First-principles data

With LAK, we obtain for Tb3Fe5O12 in Ia-3d a lattice constant a of 12.498 Å. When it is measured, a = 12.45 Å (garnet).